DFT results

Compound, Space group, System, Method, Result, measured
LAO, Imma, +2% axial strain along [001] at fixed cross-section, vdW-DF, calculated lowest direct bandgap 3.946 eV, "unstrained LaAlO3 (perovskite, R-3c): band gap = 5.6 eV"
Co₈MoNb₂Ti, P4̄m2, "(100) biaxial strain, ε = -1%", PET-OMat-S (machine-learned potential), mean atomic volume 12.2 A^3/atom, -